{"formula": "Sn(NMe2)4 adsorbed on amorphous InGaZnO4 with 6.9 OH per nm²", "case": "coverage 0.86 per nm², intact", "xc": "HSE06-D3//r²SCAN+rVV10", "remark": "not checked against measurements; one small patch, and a learned potential made the glass; the surface is metastable, as it has a lower form; at best metastable, as a reacted form is lower in r2SCAN+rVV10", "adsorption energy (negative if bound) [eV]": -2.22}
{"formula": "fragmentation of adsorbed RuCl(CO)2 into RuCl(CO) and CO adspecies on Al-terminated RuAl(100)", "xc": "harmonic transition-state theory on r²SCAN+rVV10//rev-vdW-DF2", "remark": "the same calculation in rev-vdW-DF2 missed its lab check on barriers", "log10 of the forward rate constant in s⁻¹ at 200 °C": -5.9, "log10 of the forward rate constant in s⁻¹ at 300 °C": -2.8, "log10 of the forward rate constant in s⁻¹ at 400 °C": -0.6, "log10(k_rev/s⁻¹) at 300 °C, per site at unit coverages": 8.1}